Computed values

crystal & space group & system & theory & remark & result \\
\hline
H/Si0.5Ge0.5(100)-(2×1) (two H per dimer, one on each atom) & - & reaction Si-H* + SiHCl3 → Si-Cl* + SiH2Cl2, supercell area of 1.22 nm² & HSE06-D3(BJ)//r²SCAN+rVV10 & not checked against measurements; one random arrangement of the alloy & reaction energy (from the separated reactants to the adsorbed products) -0.41 eV; reaction energy (from the separated reactants to the separated products) -0.06 eV; desorption energy of the gaseous product 0.36 eV \\
interstitial O in amorphous Ga-Zn oxide (Ga:Zn = 2:1) & - & at a site where it rests at charge 0 as a peroxide ion, with O bonded to Ga at 1.90 Å, Zn at 2.15 Å, Zn at 2.31 Å, and O bonded to Zn at 2.01 Å, Zn at 2.04 Å & DFT-HSE06 & a learned potential made the glass; not checked against measurements, and a related check on crystals missed; one site in one model & transition level above valence band (0/-2) 1.50 eV \\
V_O–2H complex near the interface of a-HfO2 on a-In2O3 & - & within non-crystalline HfO2, 5.4 Å from interface no. 1 & DFT-HSE06 & one site in one model; the passivant doesn't stay bonded at the defect & net spin moment (charge state +4) 0.00 μB \\
neutral Be atom interacting with a neutral Te atom in vacuum & - & lowest-energy state found, classical scattering from the repulsive branch, as a function of c.m. collision energy & scalar-relativistic ωB97M-V & not checked against measurements & momentum-transfer cross section (at 100 eV) 2.56 Å²; momentum-transfer cross section (at 300 eV) 1.38 Å²; momentum-transfer cross section (at 1000 eV) 0.613 Å²; momentum-transfer cross section (at 3000 eV) 0.252 Å² \\
the gas-phase dissociative electron attachment e⁻ + MoO3 → MoO2 + O⁻ & - & - & CCSD(T)//ωB97X-D3(BJ) & not checked against measurements; some of this molecule's thresholds have a large triples correction & thermochemical threshold energy at 0 K 4.59 eV \\
WF6/H(1 ML, fcc)/Ru(0001) & - & coverage 0.99 × 10¹⁴ cm⁻², molecular state & r²SCAN+rVV10 & - & net Bader charge on the adsorbate -0.15 e; work function change on adsorption 0.34 eV \\
the gas-phase ion-pair formation e⁻ + B(allyl)Cl2 → B(allyl)Cl⁺ + Cl⁻ + e⁻ & - & - & ωB97M-V//ωB97X-D3(BJ) & not checked against measurements & thermochemical threshold energy at 0 K 8.10 eV \\
Ga substituting for Al at the Σ5 (210)[001] symmetric tilt grain boundary in fcc Al & - & one Ga atom per 0.18 nm² of boundary, pulled along its normal at 0 K with the lateral lattice held, 32-site bicrystal 4.0 Å across at its narrowest with boundaries 15 Å apart, strain counted from the clean bicrystal's length, tension positive & RPBE & - & normal stress (at 0% strain) 0.1 GPa; normal stress (at 3% strain) 2.6 GPa; normal stress (at 6% strain) 4.6 GPa; normal stress (at 9% strain) 6.2 GPa; normal stress (at 9.75% strain) 6.4 GPa; normal stress (at 10.5% strain) 5.9 GPa \\
decomposition of surface-bound CH3OH to surface-bound CH3O and H on Mo(110) with 10.7 coadsorbed F atoms per nm² & - & A = 1.12 nm² & harmonic transition-state theory on RPBE//rev-vdW-DF2 & the layer has a lower arrangement that the search missed; the barrier may be too high, as the path starts above the reactants' lowest state; counts from the reactant's rearranged layer; the top may be too high, as its layer is in a higher form than the reactant's; any barrier to entering the layer is left out & log10 of the reaction probability per collision from the gas (300 °C, if the layer doesn't block it) -11.0 \\
Fe single atom + V_S(top) in free-standing 1H-TaS2 monolayer & - & - & rev-vdW-DF2 & the same calculation in r2SCAN+rVV10 missed its lab check & binding energy (at its deepest site, against the free atom, positive if bound) 4.06 eV; energy relative to the free atom (at the transition state for passing through) -2.29 eV; energy relative to bulk Fe (at its deepest site) 0.97 eV; energy relative to bulk Fe (at the transition state for passing through) 2.74 eV; energy relative to an adatom on the pristine sheet (at its deepest site) 0.27 eV; energy relative to an adatom on the pristine sheet (at the transition state for passing through) 2.04 eV \\
layered hexagonal (held flat) AlN with Zn on 4.17% of the cation sites and Ti on 4.17% of the cation sites & - & stress-free, one quasi-random Al44Zn2Ti2N48 cell & r²SCAN+rVV10 & - & mean Bader charge of Al 2.53 e; mean Bader charge of Zn 1.16 e; mean Bader charge of Ti 2.07 e; mean Bader charge of N -2.45 e \\
an O vacancy in amorphous InGaZnO4 of low density (5.53 g/cm³) & - & 168-atom sample no. 5 & DFT-r2SCAN & a learned potential made the glass; not checked against measurements; corrected for the glass's own relaxation & long-range migration barrier from the deepest site (charge +2) 1.35 eV \\
zincblende InAs & F-43m & C-on-As substitution, -1 charge state, 1 × 10²⁰ defects per cm³, excluding phonon scattering by free carriers & PBEsol (partly with r²SCAN force constants) + T-matrix and Boltzmann transport & the same calculation in r2SCAN missed its lab check on dopants that give free carriers; the defect's scattering is probably a little low; the host's gap nearly or wholly closes in this functional & mean phonon-defect scattering rate (0.5 THz) 0.052 ns⁻¹; mean phonon-defect scattering rate (1 THz) 2.2 ns⁻¹; mean phonon-defect scattering rate (1.5 THz) 43 ns⁻¹; mean phonon-defect scattering rate (2 THz) 69 ns⁻¹ \\
Si(100)(2×1) with two Cl atoms per dimer (one on each Si) & - & etch step (*Si)2(*SiCl)Si• + CH3F(g) → (*Si)2(*SiCl)SiF + CH3(g) (the dangling bond taking F from CH3F), in-plane cell area of 1.18 nm² & HSE06-D3(BJ)//r²SCAN+rVV10 & not checked against measurements & adsorption energy before reaction (negative if bound) -0.20 eV; reaction energy (from the separated reactants to the separated products) -0.73 eV; reaction energy (from the separated reactants to the adsorbed products, before desorption) -0.84 eV; desorption energy of the gaseous product 0.11 eV \\
bare Cu(111) & - & reacted SnI4 (split into I2Sn (on Cu) and 2 × I (on Cu)), coverage 1.14 per nm² & r²SCAN on r²SCAN+rVV10 geometries & other products may be lower & work function with the adsorbate 4.47 eV \\
NiAs-type PtBi & P63/mmc & - & r²SCAN + Boltzmann transport & this method missed its lab check & phonon-limited resistivity at 673 K (along a) 23.7 μΩ cm; phonon-limited resistivity at 673 K (along c) 34.7 μΩ cm; phonon-limited resistivity at 673 K (averaged over directions) 26.5 μΩ cm \\
breakdown of CHC already adsorbed on Si-terminated TaSi2(10-12) into CH* and adsorbed C & - & - & harmonic transition-state theory on RPBE//rev-vdW-DF2 & the surface itself rearranges & log10 of the backward rate constant in s⁻¹ (300 °C, per site at unit coverages) 7.6 \\
amorphous Ta2O5 with 4.7×10¹⁴ OH/cm² & - & reaction OH* + BuPO3H2 → O2P(OH)Bu* + H2O (BuPO3H2 = butylphosphonic acid), supercell area of 1.27 nm² & HSE06-D3(BJ)//r²SCAN+rVV10 & not checked against measurements; one patch of a glass that a learned potential made; the slab has a lower form & reaction energy (from the separated reactants to the adsorbed products) -2.22 eV; reaction energy (from the separated reactants to the separated products) -1.01 eV; desorption energy of the gaseous product 1.21 eV \\
SiOCH, modeled as methylated amorphous SiO2 with 2.8 Si-CH3 and 1.4 OH per nm² & - & reaction [C4H10O3Si]H* + Ru(EtCp)2 → [C4H10O3Si]Ru(EtCp)* + EtCpH (Ru(EtCp)2 = bis(ethylcyclopentadienyl)ruthenium) at a full inhibitor layer of butyltrihydroxysilane (bound by Si(nBu)(OH)3 → SiC4H11O3* + H*; 2.8 per nm²), supercell area of 1.45 nm² & rev-vdW-DF2//r²SCAN+rVV10 & not checked against measurements; one patch of a glass that a learned potential made; the slab may have a lower form & transition-state energy (relative to the separated reactants) 1.67 eV; activation barrier (from the adsorbed state) 2.43 eV; reaction energy (from the separated reactants to the adsorbed products) 0.66 eV; reaction energy (from the separated reactants to the separated products) 2.19 eV \\
gaseous GeMe(NMe2) & - & name: (dimethylamido)(methyl)germanium & binary-encounter-Bethe (BEB) theory on Hartree-Fock orbitals with an ωB97M-V threshold & not checked against measurements & total electron-impact ionization cross section at 70 eV 14.4 Å²; total electron-impact ionization cross section at 100 eV 13.8 Å²; total electron-impact ionization cross section at 200 eV 10.7 Å²; total electron-impact ionization cross section at 500 eV 6.19 Å²; total electron-impact ionization cross section at 1000 eV 3.72 Å² \\
the gas-phase dissociative electron attachment e⁻ + ReO(NMe2) → Re(NMe2)⁻ + O & - & - & r²SCAN-D4//ωB97X-D3(BJ) & not checked against measurements & thermochemical threshold energy at 0 K 6.73 eV \\
the MnP-type NiSi(010) / Si-terminated fluorite NiSi2(111) junction & - & listed from the bottom up, matched at 4:9 surface cells, strained by up to 1.7%, each crystal's close-packed rows turned from the last one's by 13° & DFT-r2SCAN & an idealized interface & net Bader charge per area of the lower NiSi -0.2 e/nm²; net Bader charge per area of the upper NiSi2 0.2 e/nm² \\
the gas-phase protolysis InF3 + HCl → InClF2 + HF & - & - & collision theory for hard spheres 5 Å across & not checked against measurements; no saddle was found, and the real rate may be far lower & log10 of an upper bound on the rate constant in cm³ molecule⁻¹ s⁻¹ (100 °C, high-pressure limit) -9.4; log10 of an upper bound on the rate constant in cm³ molecule⁻¹ s⁻¹ (200 °C, high-pressure limit) -9.3; log10 of an upper bound on the rate constant in cm³ molecule⁻¹ s⁻¹ (300 °C, high-pressure limit) -9.3; log10 of an upper bound on the rate constant in cm³ molecule⁻¹ s⁻¹ (400 °C, high-pressure limit) -9.3 \\
NiI2 adspecies on the Si termination of NiSi2(111) & - & - & rev-vdW-DF2 & this method missed its lab check on binding energies & harmonic free energy of adsorption at 10 Pa (200 °C) -2.23 eV; harmonic free energy of adsorption at 10 Pa (300 °C) -1.96 eV; harmonic free energy of adsorption at 10 Pa (400 °C) -1.69 eV \\
amorphous Al2O3 with 7.2×10¹⁴ OH/cm² & - & Mo(CO)6 adsorbed on a full inhibitor layer of butyltrihydroxysilane (bound by Si(nBu)(OH)3 + OH* → SiC4H11O3* + H2O; 3.6 per nm²), less one molecule per cell,, supercell area of 1.11 nm² & transition-state theory on rev-vdW-DF2//r²SCAN+rVV10 & not checked against measurements; one patch of a glass that a learned potential made; the reference layer relaxed to a lower form; the slab has a lower form; with estimated vibrations & Arrhenius activation energy of molecular desorption (250 °C) 0.47 eV; log10 of the rate constant of molecular desorption in s⁻¹ (150 °C) 10.8; log10 of the rate constant of molecular desorption in s⁻¹ (250 °C) 11.9; log10 of the rate constant of molecular desorption in s⁻¹ (350 °C) 12.6 \\
gaseous RuCpCl⁻ & - & doublet, anion of: chloro(cyclopentadienyl)ruthenium & r²SCAN-D4//ωB97X-D3(BJ) & a ground state's spin is unsure & electronic energy of the quartet relative to the doublet 0.22 eV \\
single Re atom on freestanding 1H-phase MoS2 monolayer with both S atoms removed from each of two neighbouring columns & - & - & HSE06+rVV10 on r²SCAN+rVV10 geometries & the same calculation in r2SCAN+rVV10 missed its lab check; a second code binds it more weakly & binding energy (at its deepest site, against the free atom, positive if bound) 5.89 eV; energy relative to the free atom (at the transition state for passing through) -4.01 eV \\
interstitial hydrogen in amorphous indium gallium zinc oxide (In:Ga:Zn = 3:1:1) & - & N = 168 atoms, sample 6 & HSE06 + transition-state theory with r²SCAN prefactors & a learned potential made the glass; the activation energy is too high, to judge by measurements & activation energy of the defect's diffusivity (charge +1, 100 to 400 °C) 1.41 eV; log10 of the diffusivity's Arrhenius prefactor in cm²/s (charge +1, 100 to 400 °C) -1.9 \\
β-Ga2O3 & - & Ni-on-Ga substitution, octahedral Ga site, charge -1, 2 unpaired electrons, no free-carrier scattering, 1e20 defects/cm³ & r²SCAN + T-matrix and Boltzmann transport & this method missed its lab check on dopants that give free carriers; the defect's scattering is probably a little low; leaves out scattering by the defect's spin or reorientation & mean phonon-defect scattering rate from the force-constant change alone (1.5 THz) 0.21 ns⁻¹; mean phonon-defect scattering rate from the force-constant change alone (2 THz) 0.76 ns⁻¹; mean phonon-defect scattering rate from the force-constant change alone (3 THz) 3.5 ns⁻¹; mean phonon-defect scattering rate from the force-constant change alone (4 THz) 13 ns⁻¹; mean phonon-defect scattering rate from the force-constant change alone (6 THz) 23 ns⁻¹ \\
GaSb & F-43m & Tl on Ga's site at the antiphase boundary on (110), charge 0, relative to its site in the bulk & PBEsol on rescaled r²SCAN geometries (VASP) & not checked against measurements & site energy (1.0 Å from the fault's middle, beside 1 Ga and 3 Sb) -0.065 eV; site energy (3.3 Å from the fault's middle, beside 4 Sb) -0.010 eV \\
the reaction HCOO* → HCO* + O* on Ir(211) & - & - & RPBE//rev-vdW-DF2 & - & activation barrier from the adsorbed reactant 1.56 eV \\
gas-phase dissociation V(NMe2)2 → V(NMe2) + NMe2 & - & - & r²SCAN-D4//ωB97X-D3(BJ) & not checked against measurements & bond dissociation energy at 0 K 3.12 eV \\